DFT results

Q: What does r2SCAN+rVV10 give for the (101) surface of chalcopyrite lithium indium ditelluride?
A: The surface energy is 0.45 J/m2.

Task: estimate the DFT-HSE06 result for Lu<sub>3</sub>SbO<sub>7</sub> (space group No. 63).
Answer: net moment 0.00 μB/atom

Task: estimate the DFT-r2SCAN result for Li<sub>4</sub>Tb<sub>3</sub>Sn<sub>4</sub> (space group No. 71).
Answer: bulk modulus 55 GPa

Q: What does DFT-r2SCAN give for CuGePSe (space group No. 25) (no spin)?
A: The density is 5.00 g/cm³ and the states at Fermi level is 0.117 per eV per atom.